First-principles data

## Mg2Cd3Te5 (I-4m2)
PET-OMat-S (machine-learned potential) results
ΔH_f: -0.63 eV per atom

## LaZn2GaGe (Imm2, No. 44)
PET-MAD-S 1.6 (machine-learned potential) results
ΔH_f: -0.55 eV per atom

## NaIr2 (Fd-3m, No. 227)
PET-MAD-S 1.6 (machine-learned potential) results
ΔH_f: 0.16 eV per atom

## TiNiCuIn (F-43m, No. 216)
rSCAN results
ΔH_f: -0.29 eV per atom

## Hf3TiN (Pm-3m)
WC results
remark: doubtful: it includes the strain energy of another functional's geometry
ΔH_f: -0.77 eV per atom

## Au4Mg3In5 (P-43m, No. 215)
r2SCAN+rVV10 results
ΔH_f: -0.40 eV per atom

## BaRu2BP (I4mm)
r²SCAN results
ΔH_f: -0.74 eV per atom

## Sc2BrCl5 (P1, No. 1)
rVV10 results
ΔH_f: -2.30 eV per atom

## Ag5Cu (P-3m1)
r2SCAN+SOC results
ΔH_f: 0.05 eV per atom

## Ti2AlSn (I-4m2, No. 119)
HSE results
ΔH_f: -0.39 eV per atom

## Ti3NbMoGa3 (P4mm, No. 99)
r²SCAN results
ΔH_f: -0.25 eV per atom

## SrO (P63/mmc, No. 194), starting from the wurtzite structure
GGA-PBEsol results
ΔH_f: -2.74 eV per atom
experiment: SrO (NaCl type, Fm-3m): formation enthalpy -592 kJ/mol (298 K)

## K3RbBr4 (Cmmm, No. 65)
r2SCAN+D4 results
ΔH_f: -2.11 eV per atom

## Mg3Sb2O8 (R-3m)
OFR2 results
ΔH_f: -1.96 eV per atom

## PtTiCuAl3 (Pmm2, No. 25)
GGA-PBEsol results
ΔH_f: -0.46 eV per atom

## W2IrNi (Pmm2, No. 25)
MS-B86bl results
ΔH_f: -0.13 eV per atom